Computed values

Task: estimate the DFT (PBEsol) result for Cu2SnBi (space group P-3m1).
Answer: heat of formation 0.01 eV atom⁻¹

Task: estimate the DD-r2SCANH result for N substituting for O (site 1 of 3) in MgLa2HfO6 (space group P21/c) (1 in 24) (remark: doubtful).
Answer: calculated largest gap near E_F 3.493 eV

Q: What does r2SCAN+SOC give for zeta-Cu10Sn3 (space group P6_3/m)?
A: The density of states N(E) averaged over approximately E_F ± 0.4 eV is 0.215 states/eV per atom.

Q: What does r2SCAN+rVV10 give for a Ta3Ga2N(001) slab (space group P4_132) (thickness t = 5.2 Å)?
A: The specific surface energy is 2.65 J m-2.

Task: estimate the optB86b-vdW result for Cr3Al4 (space group I4/mmm).
Answer: net spin moment 0.27 Bohr magnetons per atom

Task: estimate the MACE-MPA-0 (machine-learned potential) result for the point defect Vac_{Zr}[0] in ZrSnS2Te2 (space group P-3m1) (24 atoms per supercell, pure elements as reference) (remark: doubtful: it includes the strain energy of another functional's geometry).
Answer: defect formation enthalpy ΔH_f 5.68 eV

Task: estimate the MACE-MPA-0 (machine-learned potential) result for an Ir2NiCu2Al5(010) slab (space group Amm2) (thickness t = 8.3 Å).
Answer: specific surface energy 1.37 J m-2

Task: estimate the hybrid DFT (HSE06) result for CoCr2Se4 (space group C2/m).
Answer: density of states N(E) averaged over approximately E_F ± 0.2 eV 0.219 states/eV per atom, electron spin polarization in an energy window around E_F 85.13 % and maximum spin magnetic moment on a single atom 3.194 μB